Calculated properties

| Crystal | Symmetry | System | Functional | Remark | Substitution energy E_sub [eV] |
|---|---|---|---|---|---|
| CsHg2InSe4 | I222, #23 | S dopant on a Se site (S(Se)), 1 in 16 | LDA | doubtful: it includes the strain energy of another functional's geometry | -0.2 |